First-principles data

Crystal  Symmetry  Case  Functional  Remark  Result
alpha-cristobalite SiO2 (101) surface carrying 4.9 × 10¹⁴ single silanols/cm²  -  band of the C-N stretch of N bonded to C and Mo (mixed with the rock of CH3 bonded to C; skeletal bend at C bonded to three C and N; the lower in wavenumber of 2 such; one mode per cell) at the reacting site after the step O-H* + Mo(NtBu)2(NMe2)2 → O-Mo(NtBu)2(NMe2)* + HNMe2, simulation cell of 1.6 nm²  rev-vdW-DF2  such values missed their lab check in r2SCAN+rVV10; the product may have lower forms  harmonic wavenumber 1176 cm-1
B1 magnesia  -  C(O), charge +4, C3v symmetry, local vibrational mode: the highest of 2  PBEsol at r2SCAN's lattice  its lab check passed, but had no case like this  harmonic wavenumber 940 cm-1
W(110) covered by half a monolayer of O in 3-fold hollow sites with (2×1) periodicity  -  gain peak (mostly the rock of CH3 bonded to N) in the infrared difference spectrum (after less before, reacting groups only, field normal to the surface, 20 cm-1 line width) of the step SiMe3(NMe2) → SiMe3* + NMe2*, simulation cell of 1.1 nm²  r2SCAN+rVV10  such values missed their lab check in r2SCAN+rVV10; the product may have lower forms  harmonic wavenumber 1205 cm-1
bare Ge(100), with buckled dimers (p(2×2))  -  band of the Mo-Cl stretch of Cl bonded to Mo (one mode per cell) at the reacting site before the step MoO2Cl* → MoO2* + Cl* (earlier: MoO2Cl2 dissociates at its bond to Cl), 1.3 nm² cell  rev-vdW-DF2  -  harmonic wavenumber 391 cm-1
C  Fd-3m  Ge on C's site next to O on C's site, charge -2, Cs symmetry, local vibrational mode: the only one found about its light atoms, mainly a stretch of C-O  HSE06 at r2SCAN's lattice  -  harmonic wavenumber 1736 cm-1
4H-SiC  P63mc  N on C's site next to O on C's site, 4H polytype, charge -1, C1 symmetry, local vibrational mode: the 2nd highest of 2, in a phonon gap  PBEsol at r2SCAN's lattice  its lab check passed, but had no case like this  harmonic wavenumber 644 cm-1
Si(100)-(2×1), with one OH and one H on each dimer, and every OH on the same side of the row  -  band of the antisymmetric Mo-O stretch of O bonded to Mo (one mode per cell) at the reacting site before the step O-H* + O-MoO2Cl* → (O)2MoO2* + HCl (earlier: MoO2Cl2 binds at O-H and loses Cl as HCl), 1.2 nm² cell  GGA-PBEsol  another conformer than in r2SCAN+rVV10  harmonic wavenumber 951 cm-1
a-HfO2 surface at a coverage of 6.7 OH/nm²  -  band of the bend of OH bonded to Hf (one mode per cell) at the reacting site before the step O-H* + MoO2Cl2 → O-MoO2Cl* + HCl, simulation cell of 1.2 nm²  r2SCAN+rVV10  such values missed their lab check in r2SCAN+rVV10; one small patch, and a learned potential made the glass  harmonic wavenumber 822 cm-1; harmonic wavenumber with D in place of H 612 cm-1
a-InGaZnO4 surface at a coverage of 6.9 OH/nm²  -  band of the O-H stretch of OH bonded to two Ga (one mode per cell) at the reacting site after the step O-GaMe2* + H2O → O-GaMe(OH)* + CH4 (earlier: GaMe3 binds at O-H and loses Me as CH4), simulation cell of 1.2 nm²  rev-vdW-DF2  such values missed their lab check in r2SCAN+rVV10; one small patch, and a learned potential made the glass; the product may have lower forms  harmonic wavenumber 3680 cm-1
β-Si3N4(0001) with 6.0 NH2 and 6.0 NH per nm²  -  band of the rock of CH3 bonded to C (mixed with the rock of CH3 bonded to N; the higher in wavenumber of 2 such; 2 modes per cell) at the reacting site before the step N-Hf(NH2)(NEtMe)2* + NH3 → N-Hf(NH2)2(NEtMe)* + HNEtMe (earlier: Hf(NEtMe)4 binds at N-H and loses NEtMe as HNEtMe, then NH3 replaces the grafted group's NEtMe with NH2, releasing HNEtMe), 1.5 nm² cell  rev-vdW-DF2  such values missed their lab check in r2SCAN+rVV10  harmonic wavenumber (intensity-weighted mean) 1060 cm-1
ZB gallium(III) arsenide  -  (V(As)–Si(Ga)) defect complex, charge 0, Cs symmetry, local vibrational mode: the 2nd highest of 3  r²SCAN  -  harmonic wavenumber 309 cm-1; harmonic wavenumber (64-site cell, one k-point) 322 cm-1; harmonic wavenumber (³⁰Si in place of ²⁸Si at the defect's Si) 303 cm-1
Ir(111) (clean)  -  band of the Ir-H stretch of IrH bonded to 9 Ir (one mode per cell) at the reacting site after the step H2O → OH* + H* (H2O dissociates at a bond to H), simulation cell of 1.0 nm²  r2SCAN+rVV10  such values missed their lab check in r2SCAN+rVV10; the product may have lower forms  harmonic wavenumber 2134 cm-1; anharmonic wavenumber (Morse estimate) 2047 cm-1; harmonic wavenumber with D in place of H 1513 cm-1
bare Mo(110)  -  band of the C-H stretch of CH3 bonded to two Mo and Pt (the 3rd highest in wavenumber of 3 such; one mode per cell) at the reacting site after the step Pt(MeCp)Me3 → Pt(MeCp)Me2* + Me*, 1.1 nm² cell  r2SCAN+rVV10  such values missed their lab check in r2SCAN+rVV10; other bonds also changed, which the equation doesn't show; the product may have lower forms  harmonic wavenumber 2206 cm-1; anharmonic wavenumber (Morse estimate) 2071 cm-1; harmonic wavenumber with D in place of H 1608 cm-1
hydroxylated α-Al2O3(0001), with 15.3 bridging OH per nm²  -  band of the antisymmetric Ru-C stretch of CH bonded to two C and Ru (2 modes per cell) at the reacting site after the step O-H* + RuCp2 → O-Ru(C5H5)* + CpH, 1.4 nm² cell  r2SCAN+rVV10  such values missed their lab check in r2SCAN+rVV10; the product may have lower forms; less sure, as it couples to atoms that were held  harmonic wavenumber (intensity-weighted mean) 451 cm-1; harmonic wavenumber with D in place of H 428 cm-1
Si0.5Ge0.5(100)-(2×1), with one H on each dimer atom  -  band of the Ge-H stretch of GeH bonded to three Si (one mode per cell) at the reacting site after the step Si-H* + Hf(NEtMe)4 → Si-Hf(NEtMe)3* + HNEtMe, 1.2 nm² cell  GGA-PBEsol  one random arrangement of the alloy; the product may have lower forms  harmonic wavenumber 1975 cm-1
Ru(0001) surface with a (2×2) overlayer of O in hcp hollows at 0.25 ML coverage  -  band of the C-C stretch of CH bonded to two C and Ru (the 3rd highest in wavenumber of 4 such; one mode per cell) at the reacting site after the step RuCp2 → Ru(C5H5)* + C5H5*, simulation cell of 1.0 nm²  GGA-PBEsol  such values missed their lab check in r2SCAN+rVV10; the product may have lower forms  harmonic wavenumber 1112 cm-1
beta-gallia  C2/m, no. 12  (C(O)–Be(Ga)) defect complex, charge +1, at a 4-fold site of Ga, 4-fold site of Ga and a 3-fold site of O, C1 symmetry, local vibrational mode: the highest of 3, mainly a stretch of O-C  PBEsol at r2SCAN's lattice  its lab check passed, but had no case like this  harmonic wavenumber 1433 cm-1
hexagonal La2O3  P-3m1  Al on La's site next to a vacancy of O, charge +2, at a 6-fold site of O, 4-fold site of O and a 4-fold site of O, C1 symmetry, local vibrational mode: the 3rd highest of 4, mainly a stretch of O-Al  PBEsol at r2SCAN's lattice  its lab check passed, but had no case like this  harmonic wavenumber 601 cm-1
alpha-gallium(III) nitride  -  (Si(Ga)–In(Ga)) defect complex, charge +1, C1 symmetry, local vibrational mode: the 3rd highest of 7, mainly a stretch of N-Si  r²SCAN  may lie within the host's longitudinal optical band  harmonic wavenumber 774 cm-1; harmonic wavenumber (³⁰Si in place of ²⁸Si at the defect's Si) 770 cm-1; harmonic wavenumber (¹⁵N in place of ¹⁴N at an N 1.78 Å from the defect's Si) 759 cm-1
otherwise H-saturated 2×1 Si0.75Ge0.25(001) surface  -  band of the antisymmetric Si-H stretch of SiH3 bonded to Si (4 modes per cell) at the reacting site after the step Si2H6(g) → SiH3* + SiH3* (at the two atoms of one dimer (bare Si and bare Si)), simulation cell of 2.4 nm²  r2SCAN+rVV10  the product may have lower forms  harmonic wavenumber (intensity-weighted mean) 2209 cm-1; anharmonic wavenumber (Morse estimate) 2132 cm-1; harmonic wavenumber with D in place of H 1596 cm-1
m-zirconium oxide  -  (Si(Zr)–Ca(Zr)) defect complex, charge -2, C1 symmetry, local vibrational mode: the 2nd highest of 3  r²SCAN  its lab check passed, but had no case like this  harmonic wavenumber 871 cm-1; harmonic wavenumber (³⁰Si in place of ²⁸Si at the defect's Si) 864 cm-1; harmonic wavenumber (¹⁸O in place of ¹⁶O at an O 1.66 Å from the defect's Si) 853 cm-1
HfZrO4  Pc  C on O's site next to W on Hf's site, polar orthorhombic phase, Hf and Zr in alternate (001) planes, charge 0, at a 3-fold site of O, C1 symmetry, local vibrational mode: the only one, mainly a stretch of W-C  RPBE at r2SCAN's lattice  its lab check passed, but had no case like this  harmonic wavenumber 1058 cm-1
CuAu-I ordered InGaAs2  P-4m2  vacancy of Ga next to interstitial H, In and Ga in alternate (001) planes (the real alloy is mostly random), charge -2, Cs symmetry, local vibrational mode: the 2nd highest of 3, a bend or wag of H across its bond to As  HSE06 at r2SCAN's lattice  -  harmonic wavenumber (64-site cell, one k-point) 583 cm-1
cubic boron arsenide  F-43m, no. 216  C(As), charge -1, Td symmetry, local vibrational mode: the highest of 4, 3-fold degenerate  r²SCAN  may lie within the host's longitudinal optical band  harmonic wavenumber 751 cm-1; harmonic wavenumber (64-site cell, one k-point) 729 cm-1